Simulation summary

Formula, Symmetry, System, Theory, Remark, Result
PbZn2, P63/mmc, -, TPSS, doubtful, electronic DOS in a window of about ±0.4 eV centered on the Fermi energy 0.309 states/eV per atom
MgCdTe2, R3m, +1.5% biaxial strain in the (0001) plane, DFT-PBEsol, -, a 4.647 Å; lattice parameter c 22.06 Å; crystallographic density Dx 4.733 g/cm³; average distance from each atom to its closest neighbor 2.803 Å; minimum first-shell distance around Te 2.793 Å; maximum first-shell Te–neighbour separation r_max 2.833 Å
CdPbCs₂Br₆, #25, -, DFT (LDA), -, mh* (harmonic average over directions) 0.213 m_0
SnTeO₅, #38, -, DFT (r2SCAN), doubtful: it includes the strain energy of another functional's geometry, E_f -1.10 eV atom⁻¹